DFT results

compound; space group; functional; valence band complexity factor Nv*K* from HSE06; smallest eigenvalue of the HSE06 hole effective mass tensor [m₀]; HSE06 hole effective mass along the heaviest direction [m₀]; minimum vertical separation between the two highest valence bands near the VBM (HSE06) [eV]; assured HSE06 complexity factor for holes; assured hole density-of-states effective mass (HSE06) [m₀]
trigonal hafnium molybdate (HfMo2O8); P-3m1, #164; HSE; 4.6; 4.43; 5.59; 0.01; 4.6; 10.50